With transition-state theory on rev-vdW-DF2//r2SCAN+rVV10, we obtain for the etch step (*Si)3SiH + HF(g) → (*Si)2SiHF + *SiH (HF breaking the Si-Si back bond) on Si(111), with one H on each top Si atom (1.15 nm² cell) (remark: r2SCAN+rVV10 missed its lab check on barriers) a log10 of the reaction rate per free site (s⁻¹) from the gas at 1 Torr and 25 °C of -22.9, a log10 of the reaction rate per free site (s⁻¹) from the gas at 1 Torr and 250 °C of -11.7, a log10 of the reaction rate per free site (s⁻¹) from the gas at 1 Torr and 600 °C of -5.6 and a log10 k_ads→TS (s⁻¹) at 25 °C, adsorbed state as reactant of -15.9.